{"formula": "InBr2Cl", "sg": "C2", "xc": "Hartree-Fock", "remark": "doubtful: it includes the strain energy of another functional's geometry", "energy of mixing ΔE_mix (reference states: InCl3 and InBr3, both in space group C2/m) [meV atom⁻¹]": 2.311}